First-principles data

Calculations on a Mn_i center in cubic gallium arsenide (q = +2, S = 5/2, without phonon–carrier scattering, n_def = 1×10²⁰ cm⁻³) with HSE06 (partly with r2SCAN force constants) + T-matrix and Boltzmann transport (remark: the same calculation in r2SCAN missed its lab check on dopants that give free carriers; the defect's scattering is probably a little low; leaves out scattering by the defect's spin or reorientation) yield a suppression of the phonon thermal conductivity at 300 K of 31 % and a thermal resistivity increment ΔW (300 K) of 9.9 m K/kW. Calculations on interstitial Zn in β-Si3N4 (space group P63/m) (neutral, 1e20 defects/cm³, averaged over directions) with PBEsol (partly with r2SCAN force constants) + T-matrix and Boltzmann transport (remark: the same calculation in r2SCAN missed its lab check; this method makes the pure crystal's conductivity far too high; a defect's relative effect may be much too large; rough, as an atom is too loosely held to be harmonic) yield a suppression of the phonon thermal conductivity at 300 K of 42 %. Calculations on a W_C center in diamond (carbon) (1E20 defects/cm3 of charge +2, W relaxes away from the ideal site, phonon scattering by carriers not included) with HSE06 (partly with r2SCAN force constants) + T-matrix and Boltzmann transport (remark: the same calculation in r2SCAN missed its lab check on dopants that give free carriers; from a small supercell, whose images affect the defect strongly) yield a suppression of the phonon thermal conductivity at 300 K of 87 % and a thermal resistivity increment ΔW (300 K) of 2.5 m K/kW. Calculations on an As_O center in wurtzite beryllium oxide (charge state 0, 1 unpaired electron, defect density 1e20 cm⁻³, isotropic average) with HSE06 (partly with r2SCAN force constants) + T-matrix and Boltzmann transport (remark: the same calculation in r2SCAN missed its lab check; leaves out scattering by the defect's spin or reorientation; from a small supercell, whose images affect the defect strongly) yield a suppression of the phonon thermal conductivity at 300 K of 67 % and a thermal resistivity increment ΔW (300 K) of 5.2 m K/kW. With PBEsol (partly with r2SCAN force constants) + T-matrix and Boltzmann transport, we obtain for an As_i center in cubic gallium phosphide (q = -1, defect density 1×10²⁰ cm⁻³, without phonon-carrier scattering) (remark: the same calculation in r2SCAN missed its lab check on dopants that give free carriers; the defect's scattering is probably a little low; from a small supercell, whose images affect the defect strongly) a suppression of the phonon thermal conductivity at 300 K of 78 % and a thermal resistivity increment ΔW (300 K) of 38 m K/kW. With PBEsol (partly with r2SCAN force constants) + T-matrix and Boltzmann transport, we obtain for an Au_In center in indium gallium zinc oxide (space group R3m, #160) (1 × 10²⁰ neutral defects per cm³, ordered configuration, averaged over crystal directions) (remark: the same calculation in r2SCAN missed its lab check; the real, disordered material conducts heat much less well; probably a little high, from the phonon mesh) a suppression of the phonon thermal conductivity at 300 K of 15 % and a thermal resistivity increment ΔW (300 K) of 7.7 m K/kW.